Computed values

RPBE//r²SCAN+rVV10 gives the etch step (*O)2(*S)SiF + HCl(g) → (*O)2SiClF + *SH (HCl breaking the Si-S back bond; S in place of one of the site's O neighbours) on α-cristobalite SiO2(101) with 4.9 single silanols per nm² (1.63 nm² cell) (remark: r2SCAN+rVV10 missed its lab check on barriers) an activation energy E_a with respect to the adsorbed reactant state of 1.39 eV, a ΔE‡ measured from the separated reactants of 1.34 eV, an E_a (reverse) of -0.12 eV and a largest energy rise from any state to a later one on the reaction profile (overall barrier) of 1.51 eV.